{"compound": "threefold-coordinated Ge with two O and one Ge neighbours and an unpaired dangling bond, near the GeO2/Ge(001) interface (model 2)", "system": "1.2 Å into the a-GeO2 from interface 1", "method": "DFT-HSE06", "remark": "one site in one model; a metastable level; this method missed its lab check", "ε(+1/0) − E_VBM, Ge [eV]": 0.62, "depth of the (+1/0) transition level below the Ge conduction band edge [eV]": 0.05, "(+1/0) charge transition level above the a-GeO2 VBM [eV]": 3.86, "EC − Et (+1/0, a-GeO2) [eV]": 1.33, "ε(0/-1) − E_VBM, Ge [eV]": 0.38, "depth of the (0/-1) transition level below the Ge conduction band edge [eV]": 0.28}
{"compound": "dangling bond on a germanium atom with two Ge and one O nearest neighbors, in the vicinity of the Al2O3/Ge(001) interface", "system": "0.2 Å deep in Ge, interface 2, bottom Ge(001)/Al2O3 interface", "method": "TASK", "remark": "one site in one model; a metastable level in HSE06; the same calculation in HSE06 failed its lab check on Si and SiC", "ε(+1/0) − E_VBM, Ge [eV]": 0.18, "ε(0/-1) − E_VBM, Ge [eV]": 0.16}